Calculated properties

1. CZSiS [Pmn21], Ta incorporated on the Zn sublattice, 1 in 4: r²SCAN+rVV10 net spin magnetic moment per cell 1 μ_B, maximum local spin moment 0.536 μ_B
2. Ru-Ir compound RuIr [P-3m1], (10-10) surface plane, 7.0 Å film: WC electronic DOS in a window of about ±0.2 eV centered on the Fermi energy 1.223 states/eV per atom
3. iron aluminum silicide (Fe14AlSi) [P4/mmm], neutral Fe vacancy (site 4 of 5), 32-atom cell: r2SCAN electronic DOS in a window of about ±0.4 eV centered on the Fermi energy 0.589 states/eV per atom, spin polarisation of the electronic states near the Fermi level -41.58 %, net spin magnetic moment per cell 69.17 μ_B, maximum local spin moment 2.877 μ_B
4. cubic antiperovskite Ca3GeO: r2SCAN Voigt–Reuss–Hill shear modulus 55.33 GPa, modulus of elasticity (Hill average) 129.1 GPa, elastic tensor component C11 141.2 GPa, elastic tensor component C12 26.07 GPa, elastic tensor component C44 53.88 GPa, ν_VRH 0.166
5. La-Cu-Zn compound La3Cu2Zn7 [C2/m], (100) surface plane, 8.8 Å film: r2SCAN average distance from each atom to its closest neighbor 2.663 Å, distance between the top and bottom atomic planes of the slab 7.583 Å, minimum atomic pair distance r_min 2.418 Å
6. Ga5AlAs4Sb2 [P3m1], Te incorporated on the Sb sublattice (next to 4 Ga), 1 in 8: r2SCAN (remark: doubtful) substitution energy 0.20 eV
7. Nb2CN [Imm2], S incorporated on the N sublattice, 25% S: PBEsol electronic DOS in a window of about ±0.4 eV centered on the Fermi energy 0.454 states/eV per atom
8. Sc-Pd-Ni-Zn compound Sc4Pd2NiZn [R-3m], (11-20) surface plane, 6.9 Å film: r2SCAN electronic DOS in a window of about ±0.2 eV centered on the Fermi energy 0.716 states/eV per atom
9. Si5C [P-4m2], S incorporated on the C sublattice, 1 in 8: GFN1-xTB (tight binding) electronic DOS in a window of about ±0.4 eV centered on the Fermi energy 0.242 states/eV per atom
10. barium lanthanum iron sulfide (BaLa2FeS5) [I4/mcm], Al incorporated on the Fe sublattice, 1 in 4: PBEsol (remark: doubtful: it relaxed to a cell whose proportions differ from the given one's by over 8%) net spin magnetic moment per cell 11 μ_B, maximum local spin moment 2.962 μ_B
11. Ce2O2S [P-3m1]: MS0 electronic DOS in a window of about ±0.2 eV centered on the Fermi energy 0.492 states/eV per atom, spin polarisation of the electronic states near the Fermi level 99.98 %, maximum local spin moment 0.857 μ_B
12. scandium chromite [Pnma], (001) surface plane, 7.5 Å film: r2SCAN (remark: not the ground state) E_vac − E_CBM 3.55 eV